DFT results

Compound	Space group	Case	Functional	Electronic density of states near the Fermi level (within about 0.2 eV) [states/eV per atom]
C5Hf4Nb (100)	I4/m, tetragonal	14.5 Å film	HSE	0.149
CuHfPd (100)	I4mm, tetragonal	8.4 Å film	AM05	0.730